Computed values

| Crystal | Case | Theory | Remark | ¹⁷O C_Q [MHz] | Quadrupole asymmetry parameter η |
|---|---|---|---|---|---|
| a-InGaZnO4 model prepared by cooling at 270 K/ps | O atom (bonded to 1 In, 1 Ga and 1 Zn; 2.57 Å from the defect) at interstitial H (charge -1; as a hydroxyl; nearest metals Ga at 2.4 Å, In at 2.6 Å, In at 2.6 Å, Zn at 3.0 Å and Ga at 3.2 Å) | r2SCAN | such values missed their lab check; a learned potential made the glass; it may ionize in a larger cell; metals trap two of the electrons, and in HSE06 such forms are almost never as stable as charge +1; includes a lasting rearrangement of the glass | 5.01 | 0.46 |